DFT results

PW91 gives neutral O at an interstitial site (Oᵢ) in ordered Ge₀.₅Si₀.₅C (P6₃mc) (32-atom cell, from the pure elements) (remark: doubtful: it includes the strain energy of another functional's geometry) a formation energy E_f of 1.11 eV.
r2SCAN predicts that a neutral Se vacancy (V_{Se}) (site 1 of 2) in Hf₂SSe₂Te (Pm) (24-atom cell, from the pure elements) (remark: doubtful: it includes the strain energy of another functional's geometry) has a formation energy E_f of 3.61 eV.
PBEsol gives a neutral O vacancy (V_{O}) (next to 1 Ga and 2 Ge) in Ga₂Al₂GeO₈ (C2/m) (26-atom cell, from the pure elements) a formation energy E_f of 4.48 eV.
rev-vdW-DF2 predicts that neutral C at an interstitial site (Cᵢ) in YSc₃B₈ (P6/mmm) (24-atom cell, from the pure elements) (remark: doubtful: it includes the strain energy of another functional's geometry) has a formation energy E_f of 2.20 eV.
PET-OMAD-S (machine-learned potential) predicts that a neutral Al antisite on the Ta site (Al_{Ta}) in Ti₂TaAl₅ (P4/mmm) (32-atom cell, from the pure elements) has a formation energy E_f of -0.23 eV.
PBE predicts that a neutral Si vacancy (site 4 of 5) in Si5C (C2/m) (24-atom cell, C-rich) has a formation energy E_f of 2.25 eV.
PET-OMat-S (machine-learned potential) predicts that a neutral Ge vacancy in a sheet of GaGeTe (24-atom cell, from the pure elements) has a formation energy E_f of 2.11 eV.
r2SCAN predicts that a neutral P antisite on the Al site (P_{Al}) (next to 1 As and 3 Sb) in Al₄P₂AsSb (R3m) (32-atom cell, from the pure elements) has a formation energy E_f of 1.90 eV.
PET-OMat-S (machine-learned potential) gives neutral Cu at an interstitial site (Cuᵢ) in Cd₂HgZn₃Te₆ (P3m1) (36-atom cell, from the pure elements) a formation energy E_f of 1.29 eV.
vdW-DF-C09 predicts that a neutral W vacancy (V_{W}) (next to 2 Se, 4 Te and 2 W) in W₂Mo₂SeTe₇ (Pm) (24-atom cell, from the pure elements) (remark: doubtful: it includes the strain energy of another functional's geometry) has a formation energy E_f of 1.99 eV.
MACE-MPA-0 (machine-learned potential) predicts that a neutral Al vacancy (V_{Al}) (next to 1 As and 3 P) in Ga₃Al₃P₅As (P1) (24-atom cell, from the pure elements) has a formation energy E_f of 3.57 eV.
SevenNet-0 (machine-learned potential) gives a neutral Mo antisite on the W site (Mo_{W}) in WMoSSe₃ (P3m1) (24-atom cell, from the pure elements) (remark: doubtful: it includes the strain energy of another functional's geometry) a formation energy E_f of -0.28 eV.
LDA gives neutral H at an interstitial site (Hᵢ) in NbWSe₄ (P6̄m2) (24-atom cell, from the pure elements) (remark: doubtful: it includes the strain energy of another functional's geometry) a formation energy E_f of -0.96 eV.
PBE gives a neutral Ta vacancy (V_{Ta}) in Ta₂NbWAl₁₂ (Pmmm) (32-atom cell, from the pure elements) (remark: doubtful: it includes the strain energy of another functional's geometry) a formation energy E_f of 1.70 eV.
PBEsol gives a neutral Lu-on-Ag antisite in Lu2IrAgBi2 (R3m) (24-atom cell, from the pure elements) a formation energy E_f of 2.63 eV.
PET-OMat-S (machine-learned potential) gives a neutral Zn antisite on the Se site (Zn_{Se}) in ordered ZnSe₀.₅Te₀.₅ (R3m) (28-atom cell, from the pure elements) a formation energy E_f of 3.58 eV.